Computed values

compound, system, functional, remark, result
amorphous La₂O₃/amorphous HfO₂ heterostructure, "O vacancy (charge +2; 3.5 Å into the amorphous La2O3 from the interface; nearest its centre are O at 2.2 Å, O at 2.4 Å and La at 2.6 Å) in a stack", PBEsol on HSE06 geometries, atoms' shifts narrowly missed their lab check; one small model of the interface; includes a wider rearrangement of the stack, "change in initial-state O 1s binding energy caused by the defect at one atom 2.2 Å from its centre 0.26 eV; change in initial-state O 1s binding energy caused by the defect at one atom 2.4 Å from its centre 0.12 eV; change in La 3d binding energy on introducing the defect (initial-state model, single atom, lower in value of 2 kinds of site 2.6 Å from the defect centre) 0.04 eV; initial-state La 3d core-level shift (CLS) in binding energy due to the defect for a single atom at 2.6 Å from its centre (higher in value of 2 inequivalent sites there) 0.26 eV; change in initial-state La 3d binding energy caused by the defect at one atom 2.8 Å from its centre 0.19 eV; change in initial-state La 3d binding energy caused by the defect at one atom 3.0 Å from its centre 0.20 eV"
Ga-terminated GaAs(001) capped with Al₂O₃, "Ga dangling bond (backed by two As and one O) with Mg in place of the Ga (charge 0; at the interface; nearest its centre are Mg at 0.0 Å, O at 2.0 Å and O at 2.0 Å) in a stack", PBEsol on HSE06 geometries, atoms' shifts narrowly missed their lab check; one small model of the interface; includes a wider rearrangement of the stack; atoms move off their sites; the defect has rebonded away from its first site, "change in O 1s binding energy on introducing the defect (initial-state model, single atom, lower in value of 2 kinds of site 2.0 Å from the defect centre) -0.61 eV; initial-state O 1s core-level shift (CLS) in binding energy due to the defect for a single atom at 2.0 Å from its centre (higher in value of 2 inequivalent sites there) -0.08 eV; change in initial-state O 1s binding energy caused by the defect at one atom 2.1 Å from its centre 0.12 eV; change in initial-state As 3d binding energy caused by the defect at one atom 2.5 Å from its centre -0.37 eV; change in initial-state Al 2p binding energy caused by the defect at one atom 2.6 Å from its centre -0.63 eV; change in initial-state Ga 2p binding energy caused by the defect at one atom 3.0 Å from its centre -0.28 eV"
interface model of monoclinic HfO₂(001) on a-SiO₂, "O vacancy (charge -2; 2.5 Å into the monoclinic HfO2 from the interface; nearest its centre are Hf at 1.8 Å, Hf at 2.0 Å and Hf at 2.2 Å) in a stack", PBEsol on HSE06 geometries, atoms' shifts narrowly missed their lab check; one small model of the interface, "change in O 1s binding energy on introducing the defect (initial-state model, single atom, lower in value of 2 kinds of site 3.7 Å from the defect centre) -0.74 eV; initial-state O 1s core-level shift (CLS) in binding energy due to the defect for a single atom at 3.7 Å from its centre (higher in value of 2 inequivalent sites there) -0.46 eV; change in initial-state Hf 4f binding energy caused by the defect at one atom 3.7 Å from its centre -1.05 eV"
bilayer model 2 of a-SiO₂ on top of a-InGaZnO₄, "O vacancy with added N (charge -1; 2.2 Å into the amorphous InGaZnO4 from the interface; nearest its centre are N at 0.0 Å, Ga at 1.9 Å and Zn at 2.0 Å) in a stack", PBEsol on HSE06 geometries, atoms' shifts narrowly missed their lab check; one small model of the interface; includes a wider rearrangement of the stack, "change in O 1s binding energy on introducing the defect (initial-state model, single atom, lower in value of 2 kinds of site 3.3 Å from the defect centre) -0.41 eV; initial-state contribution to the defect-induced O 1s binding-energy shift ΔEB, averaged over 3 atoms 3.3 Å from the defect center (algebraically higher of 2 distinct shifts at that distance) -0.30 eV"
orthorhombic Hf0.5Zr0.5O2 between TiN(111) electrodes, "La on Zr's site (2.5 Å into the orthorhombic Hf0.5Zr0.5O2 from the electrode's outer plane that the polarization points towards; nearest its centre are La at 0.0 Å, O at 2.3 Å and O at 2.4 Å) in a stack", PBEsol on r²SCAN geometries, atoms' shifts narrowly missed their lab check; one small model of the interface; the stack's own moments are left out, "change in initial-state O 1s binding energy caused by the defect at one atom 3.0 Å from its centre 0.10 eV; change in initial-state Ti 2p binding energy caused by the defect at one atom 3.3 Å from its centre -0.08 eV; change in Hf 4f binding energy on introducing the defect (initial-state model, single atom, lower in value of 2 kinds of site 3.5 Å from the defect centre) -0.12 eV; initial-state Hf 4f core-level shift (CLS) in binding energy due to the defect for a single atom at 3.5 Å from its centre (higher in value of 2 inequivalent sites there) -0.05 eV; change in Hf 4f binding energy on introducing the defect (initial-state model, single atom, lower in value of 2 kinds of site 3.6 Å from the defect centre) -0.16 eV; initial-state Hf 4f core-level shift (CLS) in binding energy due to the defect for a single atom at 3.6 Å from its centre (higher in value of 2 inequivalent sites there) -0.06 eV"
HfO₂/Si(001) stack, "O vacancy (charge 0; 5.3 Å into the amorphous HfO2 from the interface; nearest its centre are Hf at 2.0 Å, Hf at 2.0 Å and Hf at 2.1 Å) in a stack", PBEsol on HSE06 geometries, atoms' shifts narrowly missed their lab check; one small model of the interface, change in initial-state O 1s binding energy caused by the defect at one atom 3.7 Å from its centre 0.03 eV
amorphous Al₂O₃/amorphous SiO₂ heterostructure, "O vacancy (charge +1; spin moment 1 μB; 2.6 Å into the amorphous Al2O3 from the interface; nearest its centre are Al at 1.8 Å, O at 2.0 Å and O at 2.3 Å) in a stack", PBEsol on HSE06 geometries, atoms' shifts narrowly missed their lab check; one small model of the interface, "initial-state O 1s core-level shift (CLS) in binding energy due to the defect for a single atom at 3.2 Å from its centre (higher in value of 2 inequivalent sites there) 0.72 eV; change in Al 2p binding energy on introducing the defect (initial-state model, single atom, lower in value of 2 kinds of site 3.4 Å from the defect centre) 0.25 eV; initial-state Al 2p core-level shift (CLS) in binding energy due to the defect for a single atom at 3.4 Å from its centre (higher in value of 2 inequivalent sites there) 0.45 eV; change in O 1s binding energy on introducing the defect (initial-state model, single atom, lower in value of 2 kinds of site 3.4 Å from the defect centre) 0.19 eV; initial-state O 1s core-level shift (CLS) in binding energy due to the defect for a single atom at 3.4 Å from its centre (higher in value of 2 inequivalent sites there) 0.36 eV"
amorphous HfO2 on amorphous InGa3Zn2O8, "O vacancy (charge +2; 1.1 Å into the amorphous HfO2 from the interface; nearest its centre are O at 1.6 Å, Hf at 2.0 Å and O at 2.0 Å) in a stack", PBEsol on HSE06 geometries, atoms' shifts narrowly missed their lab check; one small model of the interface; includes a wider rearrangement of the stack, "change in O 1s binding energy on introducing the defect (initial-state model, single atom, lower in value of 2 kinds of site 3.5 Å from the defect centre) -0.12 eV; initial-state O 1s core-level shift (CLS) in binding energy due to the defect for a single atom at 3.5 Å from its centre (higher in value of 2 inequivalent sites there) 0.10 eV; change in initial-state O 1s binding energy caused by the defect at one atom 3.6 Å from its centre 0.60 eV; change in initial-state Zn 2p binding energy caused by the defect at one atom 3.7 Å from its centre 0.55 eV; change in initial-state O 1s binding energy caused by the defect at one atom 3.7 Å from its centre 0.18 eV"
orthorhombic Hf0.5Zr0.5O2(100) on amorphous SiO2, "interstitial H (charge +1; 2.1 Å into the amorphous SiO2 from the interface; nearest its centre are H at 0.0 Å, O at 1.0 Å and O at 2.1 Å) in a stack", PBEsol on HSE06 geometries, atoms' shifts narrowly missed their lab check; one small model of the interface; the alloy is an ordered stand-in, "change in initial-state O 1s binding energy caused by the defect at one atom 1.0 Å from its centre 1.37 eV; change in initial-state O 1s binding energy caused by the defect at one atom 2.1 Å from its centre 0.54 eV; change in initial-state Si 2p binding energy caused by the defect at one atom 2.2 Å from its centre 0.50 eV; change in initial-state O 1s binding energy caused by the defect at one atom 2.3 Å from its centre 0.43 eV; change in initial-state O 1s binding energy caused by the defect at one atom 2.9 Å from its centre 0.45 eV; change in Si 2p binding energy on introducing the defect (initial-state model, single atom, lower in value of 2 kinds of site 3.0 Å from the defect centre) 0.21 eV"
Si₄O₅N₂/Si(001) stack, "O vacancy with added 2 F (charge 0; 1.5 Å into the amorphous Si4O5N2 from the interface; nearest its centre are Si at 1.2 Å, F at 1.4 Å and O at 1.6 Å) in a stack", PBEsol on HSE06 geometries, atoms' shifts narrowly missed their lab check; one small model of the interface, "change in initial-state O 1s binding energy caused by the defect at one atom 4.3 Å from its centre -0.07 eV; change in Si 2p binding energy on introducing the defect (initial-state model, single atom, lower in value of 2 kinds of site 4.5 Å from the defect centre) -0.03 eV; initial-state Si 2p core-level shift (CLS) in binding energy due to the defect for a single atom at 4.5 Å from its centre (higher in value of 2 inequivalent sites there) 0.04 eV; change in initial-state O 1s binding energy caused by the defect at one atom 5.1 Å from its centre -0.19 eV; change in initial-state O 1s binding energy caused by the defect at one atom 5.5 Å from its centre -0.05 eV; change in initial-state Si 2p binding energy caused by the defect at one atom 5.6 Å from its centre -0.06 eV"
Si(001)/SiO₂/HfO₂ stack, "O vacancy (charge +2; 0.9 Å into the amorphous SiO2 from the SiO2/HfO2 interface nearest the channel's upper face; nearest its centre are O at 2.4 Å, O at 2.4 Å and Si at 2.9 Å) in a stack", PBEsol on HSE06 geometries, atoms' shifts narrowly missed their lab check; one small model of the interface; includes a wider rearrangement of the stack; atoms move off their sites; a lower structure may be missing, "change in O 1s binding energy on introducing the defect (initial-state model, single atom, lower in value of 2 kinds of site 2.4 Å from the defect centre) 0.41 eV; initial-state O 1s core-level shift (CLS) in binding energy due to the defect for a single atom at 2.4 Å from its centre (higher in value of 2 inequivalent sites there) 0.60 eV; change in initial-state Si 2p binding energy caused by the defect at one atom 2.9 Å from its centre 0.44 eV; change in O 1s binding energy on introducing the defect (initial-state model, single atom, lower in value of 2 kinds of site 2.9 Å from the defect centre) 0.28 eV; initial-state O 1s core-level shift (CLS) in binding energy due to the defect for a single atom at 2.9 Å from its centre (higher in value of 2 inequivalent sites there) 0.36 eV; change in initial-state O 1s binding energy caused by the defect at one atom 3.0 Å from its centre 0.24 eV"
GaN(1-100)–SiO₂ interface structure, "Ga dangling bond (backed by three N) with added H (charge +2; 0.3 Å into the amorphous SiO2 from the interface; nearest its centre are O at 1.7 Å, Ga at 1.8 Å and N at 2.0 Å) in a stack", PBEsol on HSE06 geometries, atoms' shifts narrowly missed their lab check; one small model of the interface; the passivant doesn't stay bonded at the defect; a bond of the stack has broken; the defect has rebonded away from its first site, change in initial-state O 1s binding energy caused by the defect at one atom 1.7 Å from its centre 3.64 eV; change in initial-state Ga 2p binding energy caused by the defect at one atom 1.8 Å from its centre 1.75 eV; change in initial-state N 1s binding energy caused by the defect at one atom 2.0 Å from its centre 1.69 eV; change in initial-state Ga 2p binding energy caused by the defect at one atom 2.3 Å from its centre 2.41 eV; change in initial-state O 1s binding energy caused by the defect at one atom 2.6 Å from its centre 1.21 eV; change in initial-state Si 2p binding energy caused by the defect at one atom 3.1 Å from its centre 1.90 eV
amorphous ZrO2 on amorphous SiO2, "O vacancy (charge +2; 2.8 Å into the amorphous ZrO2 from the interface; nearest its centre are O at 1.6 Å, O at 1.6 Å and Zr at 1.6 Å) in a stack", PBEsol on HSE06 geometries, atoms' shifts narrowly missed their lab check; one small model of the interface; includes a wider rearrangement of the stack; atoms move off their sites, "change in initial-state O 1s binding energy caused by the defect at one atom 3.3 Å from its centre 0.88 eV; change in initial-state O 1s binding energy caused by the defect at one atom 3.4 Å from its centre 0.10 eV; change in Zr 3d binding energy on introducing the defect (initial-state model, single atom, lower in value of 2 kinds of site 3.5 Å from the defect centre) 0.30 eV; initial-state Zr 3d core-level shift (CLS) in binding energy due to the defect for a single atom at 3.5 Å from its centre (higher in value of 2 inequivalent sites there) 0.52 eV"
Al2O3 on 4H-SiC(0001), "interstitial H (charge +1; 1.2 Å into the amorphous Al2O3 from the interface at the Si face (0001) of 4H-SiC; nearest its centre are H at 0.0 Å, O at 1.0 Å and Si at 2.3 Å) in a stack", PBEsol on HSE06 geometries, atoms' shifts narrowly missed their lab check; one small model of the interface, change in initial-state O 1s binding energy caused by the defect at one atom 2.9 Å from its centre 0.13 eV; change in initial-state C 1s binding energy caused by the defect at one atom 2.9 Å from its centre 0.42 eV; change in initial-state Si 2p binding energy caused by the defect at one atom 3.0 Å from its centre 0.33 eV; change in initial-state Al 2p binding energy caused by the defect at one atom 3.0 Å from its centre 0.19 eV; change in initial-state O 1s binding energy caused by the defect at one atom 3.1 Å from its centre 0.26 eV; change in initial-state C 1s binding energy caused by the defect at one atom 3.2 Å from its centre 0.51 eV
amorphous HfO2 on amorphous In3GaZn2O8, "O vacancy with added 2 H (charge +4; 0.3 Å into the amorphous In3GaZn2O8 from the interface; nearest its centre are O at 1.1 Å, Zn at 1.3 Å and H at 2.4 Å) in a stack", PBEsol on HSE06 geometries, atoms' shifts narrowly missed their lab check; one small model of the interface; includes a wider rearrangement of the stack; the passivant doesn't stay bonded at the defect, "change in initial-state O 1s binding energy caused by the defect at one atom 1.1 Å from its centre 1.08 eV; change in initial-state Zn 2p binding energy caused by the defect at one atom 1.3 Å from its centre 1.84 eV; change in initial-state Zn 2p binding energy caused by the defect at one atom 2.8 Å from its centre 0.89 eV; change in initial-state Hf 4f binding energy caused by the defect at one atom 2.9 Å from its centre 0.81 eV; change in O 1s binding energy on introducing the defect (initial-state model, single atom, lower in value of 2 kinds of site 3.1 Å from the defect centre) 0.26 eV; initial-state O 1s core-level shift (CLS) in binding energy due to the defect for a single atom at 3.1 Å from its centre (higher in value of 2 inequivalent sites there) 2.13 eV"
amorphous ZrO₂/amorphous Al₂O₃ heterostructure, "O vacancy (charge 0; 5.7 Å into the amorphous ZrO2 from the interface; nearest its centre are Zr at 1.8 Å, Zr at 1.9 Å and Zr at 2.1 Å) in a stack", PBEsol on HSE06 geometries, atoms' shifts narrowly missed their lab check; one small model of the interface; includes a wider rearrangement of the stack, "change in initial-state O 1s binding energy caused by the defect at one atom 3.6 Å from its centre -0.14 eV; change in O 1s binding energy on introducing the defect (initial-state model, single atom, lower in value of 2 kinds of site 3.7 Å from the defect centre) -0.20 eV; initial-state O 1s core-level shift (CLS) in binding energy due to the defect for a single atom at 3.7 Å from its centre (higher in value of 2 inequivalent sites there) 0.02 eV; change in initial-state O 1s binding energy caused by the defect at one atom 3.8 Å from its centre 0.18 eV; change in initial-state O 1s binding energy caused by the defect at one atom 3.9 Å from its centre -0.15 eV"
SiO2 on Si3N4, "O vacancy (charge 0; 0.2 Å into the amorphous SiO2 from the interface; nearest its centre are Si at 1.4 Å, Si at 1.4 Å and O at 2.1 Å) in a stack", PBEsol on HSE06 geometries, atoms' shifts narrowly missed their lab check; one small model of the interface, change in initial-state O 1s binding energy caused by the defect at one atom 3.3 Å from its centre 0.02 eV; change in initial-state Si 2p binding energy caused by the defect at one atom 3.3 Å from its centre -0.12 eV; change in initial-state Si 2p binding energy caused by the defect at one atom 3.5 Å from its centre -0.14 eV
amorphous HfO₂/amorphous In₂O₃ heterostructure, "O vacancy (charge 0; 1.3 Å into the amorphous In2O3 from the interface; nearest its centre are In at 1.8 Å, Hf at 2.3 Å and O at 2.4 Å) in a stack", PBEsol on HSE06 geometries, atoms' shifts narrowly missed their lab check; one small model of the interface, "change in O 1s binding energy on introducing the defect (initial-state model, single atom, lower in value of 2 kinds of site 2.8 Å from the defect centre) 0.25 eV; initial-state O 1s core-level shift (CLS) in binding energy due to the defect for a single atom at 2.8 Å from its centre (higher in value of 2 inequivalent sites there) 0.35 eV; change in initial-state O 1s binding energy caused by the defect at one atom 2.9 Å from its centre 0.30 eV; change in O 1s binding energy on introducing the defect (initial-state model, single atom, lower in value of 2 kinds of site 3.0 Å from the defect centre) 0.12 eV; initial-state O 1s core-level shift (CLS) in binding energy due to the defect for a single atom at 3.0 Å from its centre (higher in value of 2 inequivalent sites there) 0.33 eV; change in initial-state O 1s binding energy caused by the defect at one atom 3.1 Å from its centre 0.21 eV"
sandwich of non-crystalline SiO₂ between ruthenium (0001) slabs enriched in oxygen by 1.1 atoms per nm², "N on O's site (4.4 Å into the amorphous SiO2 from the electrode's outer plane; nearest its centre are N at 0.0 Å, Si at 1.7 Å and Si at 1.7 Å) in a stack", PBEsol on r²SCAN geometries, atoms' shifts narrowly missed their lab check; one small model of the interface, "change in initial-state O 1s binding energy caused by the defect at one atom 3.2 Å from its centre -0.56 eV; change in initial-state O 1s binding energy caused by the defect at one atom 3.3 Å from its centre -0.62 eV; change in initial-state Si 2p binding energy caused by the defect at one atom 3.5 Å from its centre -0.72 eV; change in Si 2p binding energy on introducing the defect (initial-state model, single atom, lower in value of 2 kinds of site 3.6 Å from the defect centre) -0.64 eV; initial-state Si 2p core-level shift (CLS) in binding energy due to the defect for a single atom at 3.6 Å from its centre (higher in value of 2 inequivalent sites there) -0.54 eV; change in initial-state Si 2p binding energy caused by the defect at one atom 4.0 Å from its centre -0.58 eV"
Ge(001) with an overlayer of GeO₂ (model 2), "Ge dangling bond (backed by three Ge) (charge -1; 0.3 Å into the amorphous GeO2 from the interface; nearest its centre are Ge at 0.0 Å, Ge at 2.5 Å and Ge at 2.6 Å) in a stack", PBEsol on HSE06 geometries, atoms' shifts narrowly missed their lab check; one small model of the interface, "change in initial-state O 1s binding energy caused by the defect at one atom 3.6 Å from its centre -0.21 eV; change in initial-state O 1s binding energy caused by the defect at one atom 3.7 Å from its centre -0.50 eV; initial-state contribution to the defect-induced O 1s binding-energy shift ΔEB, averaged over 2 atoms 3.8 Å from the defect center (algebraically lower of 2 distinct shifts at that distance) -0.40 eV; initial-state O 1s core-level shift (CLS) in binding energy due to the defect for a single atom at 3.8 Å from its centre (higher in value of 2 inequivalent sites there) -0.33 eV; change in initial-state Ge 2p binding energy caused by the defect at one atom 3.9 Å from its centre -0.16 eV; initial-state contribution to the defect-induced Ge 2p binding-energy shift ΔEB of an individual atom 4.0 Å from the defect center (algebraically 3rd highest of 3 distinct shifts at that distance) -0.28 eV"
amorphous HfO₂/amorphous InGaZnO₄ heterostructure, "O vacancy with added 2 H (charge +2; 5.1 Å into the amorphous InGaZnO4 from the interface; nearest its centre are H at 1.3 Å, H at 1.4 Å and O at 1.8 Å) in a stack", PBEsol on HSE06 geometries, atoms' shifts narrowly missed their lab check; one small model of the interface; includes a wider rearrangement of the stack; the passivant doesn't stay bonded at the defect, "change in O 1s binding energy on introducing the defect (initial-state model, single atom, lower in value of 2 kinds of site 1.8 Å from the defect centre) 0.95 eV; initial-state O 1s core-level shift (CLS) in binding energy due to the defect for a single atom at 1.8 Å from its centre (higher in value of 2 inequivalent sites there) 1.82 eV; change in initial-state O 1s binding energy caused by the defect at one atom 2.2 Å from its centre 0.96 eV; change in initial-state Ga 2p binding energy caused by the defect at one atom 2.3 Å from its centre 0.87 eV; change in initial-state O 1s binding energy caused by the defect at one atom 2.4 Å from its centre 0.51 eV; change in initial-state Ga 2p binding energy caused by the defect at one atom 2.4 Å from its centre 0.31 eV"
Al₂O₃/Si(001) stack, "O vacancy with added 2 H (charge 0; 0.2 Å into the Si from the interface; nearest its centre are Si at 1.0 Å, H at 1.4 Å and O at 1.4 Å) in a stack", PBEsol on HSE06 geometries, atoms' shifts narrowly missed their lab check; one small model of the interface; includes a wider rearrangement of the stack, "change in initial-state O 1s binding energy caused by the defect at one atom 3.0 Å from its centre -0.16 eV; change in initial-state O 1s binding energy caused by the defect at one atom 3.2 Å from its centre 0.21 eV; change in initial-state O 1s binding energy caused by the defect at one atom 3.7 Å from its centre 0.68 eV; change in Si 2p binding energy on introducing the defect (initial-state model, single atom, lower in value of 2 kinds of site 3.7 Å from the defect centre) -0.09 eV; initial-state Si 2p core-level shift (CLS) in binding energy due to the defect for a single atom at 3.7 Å from its centre (higher in value of 2 inequivalent sites there) -0.03 eV; change in initial-state Si 2p binding energy caused by the defect at one atom 4.0 Å from its centre -0.14 eV"
a-Al₂O₃/(-201) β-Ga₂O₃ heterostructure, "O vacancy (charge 0; 1.0 Å into the amorphous Al2O3 from the interface; nearest its centre are Al at 1.4 Å, Al at 1.7 Å and Al at 1.9 Å) in a stack", PBEsol on HSE06 geometries, atoms' shifts narrowly missed their lab check; one small model of the interface; the glass has partly ordered, change in initial-state O 1s binding energy caused by the defect at one atom 3.4 Å from its centre 0.09 eV; change in initial-state Ga 2p binding energy caused by the defect at one atom 3.5 Å from its centre -0.03 eV; change in initial-state O 1s binding energy caused by the defect at one atom 3.5 Å from its centre 0.01 eV; change in initial-state Al 2p binding energy caused by the defect at one atom 3.7 Å from its centre -0.04 eV
HfO₂/SiO₂ on strained Si₀.₇₅Ge₀.₂₅(001) with the in-plane lattice constant of Si, "Si dangling bond (backed by one Ge, one O and one Si) with added S (charge -1; 0.2 Å into the Si0.75Ge0.25 from the Si0.75Ge0.25/SiO2 interface at the channel's upper face; nearest its centre are S at 1.0 Å, Si at 1.0 Å and O at 2.4 Å) in a stack", PBEsol on HSE06 geometries, atoms' shifts narrowly missed their lab check; one small model of the interface; the alloy is an ordered stand-in, "change in initial-state O 1s binding energy caused by the defect at one atom 3.5 Å from its centre -0.27 eV; change in initial-state Si 2p binding energy caused by the defect at one atom 3.6 Å from its centre -0.22 eV; change in initial-state Si 2p binding energy caused by the defect at one atom 3.7 Å from its centre -0.24 eV; change in O 1s binding energy on introducing the defect (initial-state model, single atom, lower in value of 2 kinds of site 3.8 Å from the defect centre) -0.42 eV; initial-state O 1s core-level shift (CLS) in binding energy due to the defect for a single atom at 3.8 Å from its centre (higher in value of 2 inequivalent sites there) -0.36 eV; initial-state contribution to the defect-induced Si 2p binding-energy shift ΔEB, averaged over 2 atoms 3.8 Å from the defect center (algebraically lower of 2 distinct shifts at that distance) -0.24 eV"
amorphous Al₂O₃/amorphous InGaZnO₄ heterostructure, "O vacancy with added 2 Cl (charge 0; 0.9 Å into the amorphous InGaZnO4 from the interface; nearest its centre are Al at 1.3 Å, O at 1.3 Å and O at 1.9 Å) in a stack", PBEsol on HSE06 geometries, atoms' shifts narrowly missed their lab check; one small model of the interface; includes a wider rearrangement of the stack, change in initial-state O 1s binding energy caused by the defect at one atom 4.3 Å from its centre -0.16 eV; change in initial-state Al 2p binding energy caused by the defect at one atom 4.5 Å from its centre -0.08 eV; change in initial-state Ga 2p binding energy caused by the defect at one atom 4.9 Å from its centre 0.00 eV; change in initial-state Ga 2p binding energy caused by the defect at one atom 5.4 Å from its centre 0.03 eV; change in initial-state In 3d binding energy caused by the defect at one atom 5.5 Å from its centre 0.36 eV; change in initial-state O 1s binding energy caused by the defect at one atom 5.8 Å from its centre -0.21 eV
single-layer MoS₂ with an amorphous HfO₂ overlayer, "O dangling bond (backed by three Hf) (charge +1; 1.5 Å into the amorphous HfO2 from the interface; nearest its centre are O at 0.0 Å, O at 1.5 Å and Hf at 2.2 Å) in a stack", PBEsol on HSE06+D3(BJ) geometries, atoms' shifts narrowly missed their lab check; one small model of the interface; the defect has rebonded away from its first site, "change in initial-state O 1s binding energy caused by the defect at one atom 0.0 Å from its centre 2.07 eV; change in initial-state O 1s binding energy caused by the defect at one atom 1.5 Å from its centre 3.22 eV; change in initial-state Hf 4f binding energy caused by the defect at one atom 2.2 Å from its centre 0.18 eV; change in initial-state Hf 4f binding energy caused by the defect at one atom 2.3 Å from its centre 0.11 eV; change in initial-state O 1s binding energy caused by the defect at one atom 2.7 Å from its centre 0.21 eV; change in O 1s binding energy on introducing the defect (initial-state model, single atom, lower in value of 2 kinds of site 2.9 Å from the defect centre) 0.16 eV"
amorphous Al2O3 between TaN(001) electrodes with 4.8 more O per nm², "O vacancy (2.0 Å into the amorphous Al2O3 from the electrode's outer plane; nearest its centre are Al at 2.0 Å, O at 2.1 Å and Ta at 2.2 Å) in a stack", PBEsol on r²SCAN geometries, "atoms' shifts narrowly missed their lab check; one small model of the interface; the stack has a lower, rebuilt form; includes a wider rearrangement of the stack", "initial-state O 1s core-level shift (CLS) in binding energy due to the defect for a single atom at 3.1 Å from its centre (higher in value of 2 inequivalent sites there) 0.39 eV; change in initial-state Al 2p binding energy caused by the defect at one atom 3.2 Å from its centre -0.50 eV; change in initial-state O 1s binding energy caused by the defect at one atom 3.2 Å from its centre -0.34 eV; change in initial-state O 1s binding energy caused by the defect at one atom 3.3 Å from its centre -0.03 eV; initial-state ΔBE(Al 2p) due to the defect (avg. of 2 atoms, 3.5 Å from defect center) 0.05 eV"
Al2O3 on As-terminated In0.5Ga0.5As(001), "O vacancy with added F (charge +1; 0.9 Å into the amorphous Al2O3 from the interface; nearest its centre are F at 0.0 Å, Al at 1.8 Å and Al at 1.9 Å) in a stack", PBEsol on HSE06 geometries, atoms' shifts narrowly missed their lab check; one small model of the interface; the alloy is an ordered stand-in, change in initial-state O 1s binding energy caused by the defect at one atom 2.9 Å from its centre 0.22 eV; change in initial-state O 1s binding energy caused by the defect at one atom 3.1 Å from its centre 0.42 eV; change in initial-state As 3d binding energy caused by the defect at one atom 3.2 Å from its centre 0.41 eV; change in initial-state Al 2p binding energy caused by the defect at one atom 3.4 Å from its centre 0.32 eV; change in initial-state Al 2p binding energy caused by the defect at one atom 3.5 Å from its centre 0.22 eV; change in initial-state In 3d binding energy caused by the defect at one atom 3.5 Å from its centre 0.28 eV